Simulation summary

KFe(SO4)2·H2O [P21/m] by r2SCAN+U and HSE06 -> position of the strongest infrared absorption band 1083 cm^-1, maximum IR mode intensity 1506 km/mol, infrared intensity sum 11600 km/mol, max. polar LO freq. 3574 cm^-1
MnSb2F12 [P-1] by PBEsol+U -> position of the strongest infrared absorption band 551 cm^-1, maximum IR mode intensity 407 km/mol, infrared intensity sum 2808 km/mol, max. polar LO freq. 693 cm^-1
MgCdS2 [R3m] by DFT-r2SCAN -> position of the strongest infrared absorption band 325 cm^-1, maximum IR mode intensity 489 km/mol, infrared intensity sum 1317 km/mol, max. polar LO freq. 395 cm^-1
LaBiO3 [C2/c] by DFT-r2SCAN -> position of the strongest infrared absorption band 367 cm^-1, maximum IR mode intensity 611 km/mol, infrared intensity sum 4138 km/mol, max. polar LO freq. 602 cm^-1
Ba4BiAsO [I4mm] by r2SCAN+rVV10 and r2SCAN -> position of the strongest infrared absorption band 232 cm^-1, maximum IR mode intensity 1319 km/mol, infrared intensity sum 3130 km/mol, max. polar LO freq. 297 cm^-1
ilmenite-type CoMnO3 by PBEsol+U -> position of the strongest infrared absorption band 508 cm^-1, maximum IR mode intensity 2473 km/mol, infrared intensity sum 4017 km/mol, max. polar LO freq. 651 cm^-1
RbLiCrO4 [P31c] by DFT-r2SCAN -> position of the strongest infrared absorption band 919 cm^-1, maximum IR mode intensity 974 km/mol, infrared intensity sum 3351 km/mol, max. polar LO freq. 993 cm^-1
B8 baria by DFT-r2SCAN -> position of the strongest infrared absorption band 206 cm^-1, maximum IR mode intensity 826 km/mol, infrared intensity sum 1392 km/mol, max. polar LO freq. 427 cm^-1; vs lab value: BaO (rock salt, Fm-3m): zone-centre LO phonon 13.02 THz (300 K, inelastic neutron scattering)
orthorhombic distrontium germanide [Pnma] by DFT-r2SCAN -> position of the strongest infrared absorption band 90 cm^-1, maximum IR mode intensity 176 km/mol, infrared intensity sum 803 km/mol, max. polar LO freq. 170 cm^-1
Na3Eu(CO3)3 [Ama2] by r2SCAN and HSE06 -> position of the strongest infrared absorption band 1459 cm^-1, maximum IR mode intensity 2361 km/mol, infrared intensity sum 10927 km/mol, max. polar LO freq. 1582 cm^-1
K3SiF7 [P4/mbm] by DFT-r2SCAN -> position of the strongest infrared absorption band 724 cm^-1, maximum IR mode intensity 1092 km/mol, infrared intensity sum 2635 km/mol, max. polar LO freq. 800 cm^-1
CrSnAsO6 [P42nm] by r2SCAN+U and HSE06 -> position of the strongest infrared absorption band 496 cm^-1, maximum IR mode intensity 2510 km/mol, infrared intensity sum 7626 km/mol, max. polar LO freq. 800 cm^-1